Computed values

- CsCl-type TiCo: r²SCAN magnetic moment 0.44 μB/atom
- ScTiCo2 (110) surface [P4/mmm, no. 123], thickness t = 8.4 Å: GGA-PBEsol magnetic moment 0.00 μB/atom
- KMnF3, (100)-oriented slab, around 9 angstroms thick, outermost fluorine swapped out for bromine: HSE magnetic moment 1.00 μB/atom
- ScFe4As2 (100) surface [P4_2/mnm, no. 136], thickness t = 10.4 Å: HSE magnetic moment 1.53 μB/atom
- Cs4IrO4 (010) surface [C2/m, no. 12], thickness t = 6.7 Å: LDA magnetic moment 0.33 μB/atom
- CoPt2Ni [R-3m, no. 166]: r²SCAN+rVV10 magnetic moment 0.84 μB/atom
- CdCoOS (100) surface [P4/nmm, no. 129], thickness t = 11.2 Å: HSE (remark: doubtful: the run may have ended in a false, metastable or unconverged electronic or spin state) magnetic moment 0.55 μB/atom
- FePt3 (10-10) surface [P6_3/mmc, no. 194], thickness t = 9.5 Å: r²SCAN magnetic moment 1.21 μB/atom
- U2N2Te [I4/mmm, no. 139]: BLYP magnetic moment 0.80 μB/atom
- Co3Ni (100) surface [Pmmn, no. 59], thickness t = 4.0 Å: r²SCAN magnetic moment 1.57 μB/atom
- NaCl-type NpN (001) surface, thickness t = 9.6 Å: HISS (remark: doubtful: the cells may be in different spin or electronic states, so their differences needn't come from the stated change) magnetic moment 1.79 μB/atom
- K2OsBr6 (110) surface [C2/m, no. 12], thickness t = 17.6 Å: r²SCAN magnetic moment 0.22 μB/atom
- Pd2CoCuO4 [P2/m, no. 10]: LDA (VWN) magnetic moment 0.12 μB/atom
- FeCo2Pt3Ni2 (110) surface [P4mm, no. 99], thickness t = 3.8 Å: GGA-PBEsol magnetic moment 1.22 μB/atom
- V2Sn3S10 [C2/m, no. 12]: HSE06+D3(BJ) magnetic moment 0.13 μB/atom
- Mo2Co3Rh3 [Pm, no. 6]: r²SCAN magnetic moment 0.38 μB/atom
- V2CGe [R3m], (11-20) surface, 7.4 Å film: HSE magnetic moment 0.39 μB/atom
- HfFe2Al [Immm, no. 71]: GGA-PBEsol magnetic moment 0.22 μB/atom
- ScHfCo2 [P4/mmm], (110) surface, 4.4 Å film: GGA-PBEsol magnetic moment 0.00 μB/atom
- CoPdNi3 (010) surface [Cm, no. 8], thickness t = 7.6 Å: GGA-PBEsol magnetic moment 0.86 μB/atom
- Fe2Rh3Cu [P-3m1, no. 164]: r²SCAN magnetic moment 1.56 μB/atom
- sanguite (KCuCl3), (001)-oriented surface, thickness t = 8.6 Å: GGA-PBEsol (remark: not the ground state; doubtful) magnetic moment 0.04 μB/atom
- MnCo2Ge [Cmmm, no. 65]: r²SCAN magnetic moment 1.25 μB/atom [experiment: MnCo2Ge (Fm-3m): saturation moment per atom = 1.28 μB]
- MnBiS2Br [C2/m]: GGA-PBEsol (remark: not the ground state) magnetic moment 1.00 μB/atom